When RbO₃Cl (#160) is calculated with MS2, the hole mass (harmonic mean over directions) is 3.685 m_e.
When IrPtSi₂ (#123) is calculated with RPBE, the formation energy is -0.22 eV/atom.
We ran WC on Mg₃Sb₂ (#164) (uniaxially strained by +1% along [112̄0]) (remark: doubtful: the gap is so narrow that the bands may be crossed or inverted) and found that its calculated smallest direct gap is 1.033 eV.
We ran LDA (VWN) on HfNiGe (#216) (biaxially strained by -1.2% in the (001) plane) (remark: doubtful) and found that its mean electron effective mass is 0.63 m_e.
When WMoGe (#156) is calculated with PW91 (remark: doubtful), the density of states within about 0.2 eV of the Fermi level is 0.717 states/eV per atom.
We ran hybrid DFT (HSE06) on ordered Sc₀.₅Ga₀.₅N (#156) (biaxially strained by -1.5% in the (0001) plane) and found that its calculated smallest direct gap is 3.694 eV.
We ran DFT (LDA) on CuGeP₂ (#122) and found that its density of states within about 0.2 eV of the Fermi level is 0.467 states/eV per atom.
We ran DFT (PBE) on layered LiRhO₂ (+1.6% axial strain along [112̄0] at fixed cross-section) and found that its calculated smallest direct gap is 1.458 eV.